According to HSE06, a (10-10) slab of Y₃CuSnS₇ (space group P6₃) (terminated by a half layer of Cu over S, from the bulk band edges) has an electron affinity of 3.9 eV.